Simulation summary

Crystal, Symmetry, System, Functional, Remark, Result
a-Ga₂O₃, -, "O atom (bonded to 3 Ga; 3.17 Å from the defect) at interstitial H (charge +1; as a hydroxyl; nearest metals Ga at 2.4 Å, Ga at 2.6 Å, Ga at 2.6 Å, Ga at 3.1 Å and Ga at 3.4 Å)", HSE06 on r²SCAN geometries, such values missed their lab check; a learned potential made the glass; includes a lasting rearrangement of the glass, C_Q(¹⁷O) 5.26 MHz
Zn-Si co-doped wurtzite GaN with 8.33% Zn and 8.33% Si on the cation sites, -, "zero external stress, random alloy modelled by one Ga₄₀Zn₄Si₄N₄₈ SQS, no domain walls", PBEsol, not checked against measurements, "piezoelectric constant e33 0.71 C/m2; piezoelectric constant e31 -0.44 C/m2; piezoelectric constant e15 -0.28 C/m2; effective thin-film piezoelectric coefficient e31,f -0.62 C/m2"
"dried amorphous SiO2, with strained, exposed Si and 1.4 free OH per nm²", -, "C atom (bonded to 3 H and S) of intact adsorbed MeSH, coverage 0.69 per nm²", PBEsol ΔSCF on r²SCAN+rVV10 geometries, "not checked against measurements; one small patch, and a learned potential made the glass; the surface is metastable, as it has a lower form", core-level C 1s binding-energy shift (relative to C bonded to 3 H and S in gaseous MeSH) 0.53 eV
interstitial N atom beneath the Rh(111) surface, -, "N adlayer at 10.6 at./nm² (6 at./cell), most weakly held atom buried at its energetically preferred site no more than 2.15 Å down, rest of the layer still on the surface", rev-vdW-DF2, -, "vibrational wavenumber of N in the frozen host (lowest of its three modes) 562 1/cm; N vib. freq. (fixed host, 2nd highest of 3 modes) 578 1/cm; N local vibrational mode (LVM) frequency, highest of three, host frozen 666 1/cm"
"dissociative electron ionisation of an isolated CFClBr molecule into CFBr⁺, atomic chlorine and 2 outgoing electrons", -, -, ωB97M-V//ωB97X-D3(BJ), not checked against measurements, thermochemical threshold at 0 K 12.40 eV
IGZO, P2/m, "gallium-on-indium antisite defect, ordered cation distribution, stable (not metastable) configuration for each charge state", r²SCAN, not checked against measurements, "Ω_rel at q = 0 -7.2 Å^3; slope of the defect formation energy versus biaxial strain in the (001) plane (tensile positive) for charge state 0 163 meV/%; strain derivative of the defect formation energy under uniaxial tension along [100], charge state 0 49 meV/%"
an adatom of Cu on free-standing monolayer 1T-SnS2, -, -, r²SCAN+rVV10, such values missed their lab check, (+1/+2) CTL above the VBM -0.77 eV; (+1/+2) CTL below the CBM 2.73 eV; (+2/+1) transition level referenced to vacuum -7.89 eV; (0/+1) CTL above the VBM 1.22 eV; (0/+1) CTL below the CBM 0.74 eV; (+1/0) transition level referenced to vacuum -5.90 eV
"Al(CH₃) adsorbed on the CH-precovered (6.4 nm⁻²), Al/Ni-terminated NiAl(110) surface", -, surface cell area 0.94 nm², rev-vdW-DF2, the layer has a lower arrangement that the search missed, net QTAIM charge on the adsorbate 1.42 e; Δφ on adsorption -0.19 eV; highest adsorbate normal-mode frequency (harmonic approximation) 3015 1/cm
reaction MoH2(Cp)* → MoH(Cp)* + H* on Mo/N-terminated β-Mo2N(001), -, -, rev-vdW-DF2, this method puts whole depositions too far uphill, reaction energy with each species adsorbed separately 0.13 eV
pristine GaAs(110), -, "surface Ga atom (bonded to 2 As, and to 2 O of the adsorbate; 0.6 Å below the adsorbate-free surface's top heavy atom) beside reacted O3 (split into O2 (on As and Ga) and O (on Ga)), surface coverage 0.74 nm⁻²", r²SCAN ΔSCF on r²SCAN+rVV10 geometries, "its lab check passed, but had no case like this; other products may be lower", E_B(Ga 2p3/2) − E_B(substrate Ga 2p3/2) 0.56 eV; initial-state contribution to the Ga 2p3/2 core-level shift relative to the substrate peak -0.04 eV; final-state relaxation term in BE(Ga 2p3/2) − BE(substrate Ga 2p3/2) 0.60 eV
substitutional nitrogen impurity (N_O) in an amorphous oxide of In and Zn in the atomic ratio 1:2, -, "charge -1, as a nitride ion, with N bonded to Zn at 1.89 Å, Zn at 1.98 Å, Zn at 2.00 Å, In at 2.21 Å", r²SCAN, a learned potential made the glass, highest harmonic LVM wavenumber of the defect in a rigid host 606 1/cm; QTAIM charge of that N atom -1.54 e
the aqueous cleavage of the Si-N bond of Si(NH2)2(OH)-NH2 (a cluster model of silicon nitride) by HF2⁻, -, "3 further explicit waters, etchant at 1 mol/L, associative path", PBE0-D3(BJ)/SMD//B3LYP-D4, this method missed its lab check, "reactant-complex free energy at 25 °C, referenced to the free reactants 6.2 kJ mol⁻¹; Gibbs free energy of the first transition state (Si-F bond formation) relative to the separated reactants at 25 °C 38.3 kJ mol⁻¹; ΔG for forming the first intermediate, an adduct, from the separate reactants at 25 °C -22.5 kJ mol⁻¹; second-intermediate free energy referenced to the free reactants (adduct, 25 °C) -27.5 kJ mol⁻¹; ΔG(isolated reactants → transition state 2) for cleavage of the Si–N bond at 25 °C -13.5 kJ mol⁻¹; Gibbs energy ΔG of the post-reactive complex relative to the reactants at infinite separation (25 °C) -30.6 kJ mol⁻¹"
wurtzite Al0.75Sc0.25N with Be on 6.25% of the cation sites and compensating vacancies on 2.08% of the N sites, -, "stress-free, one quasi-random Al33Sc12Be3N47 cell, single domain", r²SCAN+rVV10, -, "clamped-ion contribution to the piezoelectric constant e33 -0.50 C/m2; e33, ionic part 2.59 C/m2; C33 (clamped-ion) 383 GPa"
vacancy of Se beside a vacancy of Se across the layer in free-standing monolayer GeSe (puckered), -, -, rev-vdW-DF2, the same atoms are lower as another defect; its spin or shape changed in this method; such values missed their lab check, (0/+1) CTL above the VBM -0.31 eV; (0/+1) CTL below the CBM 1.50 eV; (+1/0) transition level referenced to vacuum -5.02 eV
hafnium nitride, Fm3̄m, "V_Hf–O complex, O adjacent to 3 Hf and 4 N", r²SCAN, -, nearest O–Hf separation 2.00 angstrom; nearest O–N separation 2.24 angstrom; O offset from the closest perfect-lattice Hf position (a vacancy) 1.56 angstrom
"P-substituted 3C-SiC (F-43m, 0.926% of the C sublattice, dopant concentration 4.5×10²⁰ cm⁻³)", -, "neutral dopants on a regular lattice, r2SCAN cell of the dopant-free crystal, SOC off", TASK on r²SCAN geometries, the same calculation in HSE06 missed its lab check, E_F − E_V 2.256 eV; electron optical mass 0.308 m_0; bare plasma frequency ω_p 1.42 eV
Pd₇Se₂, P2₁/c, r2SCAN-optimized geometry with lattice parameters b < a < c, r²SCAN, -, ⟨v_F⟩ 2.97 ×10⁵ m/s
the reaction CH2NH* → CHNH* + H* on Si-terminated TaSi2(10-12), -, -, RPBE//rev-vdW-DF2, not checked against measurements; the surface itself rearranges, reaction energy with each species adsorbed separately 0.24 eV
"In-Ga-Zn oxide (amorphous, 2:1:1 metal atomic ratio)", -, "O atom (bonded to 1 In and 2 Zn; 3.75 Å from the defect) at interstitial H (charge -1; as a hydroxyl; nearest metals In at 2.5 Å, Zn at 2.5 Å, In at 2.6 Å, In at 2.6 Å and Zn at 2.7 Å)", LAK on r²SCAN geometries, "such values missed their lab check; a learned potential made the glass; metals trap two of the electrons, and in HSE06 such forms are almost never as stable as charge +1", C_Q(¹⁷O) 3.46 MHz
monoclinic HfO2, P21/c, "N on O's site next to Ti on Hf's site, in its lowest form at each charge", HSE06, the supercell may bias an open shell's anisotropy; its two charges lie on unlike sites or axes; not checked against measurements, "thermodynamic transition level ε(+2/-1) relative to the valence band maximum at a hydrostatic volumetric strain of -1.5% 1.917 eV; thermodynamic transition level ε(+2/-1) relative to the valence band maximum at a hydrostatic volumetric strain of +1.5% 1.925 eV; ε(+2/-1) − E_VBM at -2% biaxial (001) strain 1.984 eV; ε(+2/-1) − E_VBM at +2% biaxial (001) strain 1.912 eV; thermodynamic transition level ε(+2/-1) relative to the valence band maximum, uniaxial stress along [100] giving -1% strain 1.940 eV; thermodynamic transition level ε(+2/-1) relative to the valence band maximum, uniaxial stress along [100] giving +1% strain 1.893 eV"
layered Ruddlesden-Popper perovskite Sr₃Ti₂O₇, -, "(001) film clamped to the lattice of SrRuO3, space group I4/mmm, the ideal Ruddlesden-Popper cell's axes a ≤ b", LDA, the same calculation in PBEsol on the r2SCAN+rVV10 structure missed its lab check, "clamped-ion permittivity ε_∞,a 5.54; optical dielectric constant along the b axis 5.54; ε^∞_cc 5.29"
amorphous In-Zn oxide (In:Zn = 1:3), -, "O atom (bonded to 3 In; to 4 In without the defect; 2.87 Å from the defect) at an O vacancy (charge 0; the missing O was bonded to 2 In and 2 Zn; nearest metals Zn at 1.6 Å, In at 2.0 Å, Zn at 2.2 Å, In at 2.6 Å and Zn at 2.7 Å)", LAK on r²SCAN geometries, such values missed their lab check; a learned potential made the glass; it may ionize in a larger cell, C_Q(¹⁷O) 4.04 MHz
Ta, Im-3m, "free-standing 0.94 nm thick (110) film, 4 atomic layers", r²SCAN, -, density of states at the Fermi level 1.08 states/(eV atom)
interstitial H at the coincidence interface of tetragonal MoSi2(110) with bcc Ta(110), -, "A = 1.06 nm² per solute, coincidence lattice of 3:7 surface meshes, azimuthal rotation 24.7°, Ta strained by 1.4% and -3.1%", r²SCAN, "this method missed its lab check; an idealized interface, with no sites tried inside the Ta; the conductor would break within itself first", "Rice-Wang change in work of separation per solute atom, solute on the MoSi₂ fracture surface (negative if embrittling) 0.10 eV; segregation-induced change in W_sep per unit area (solute staying on the MoSi₂ fracture surface) 0.02 J m⁻²"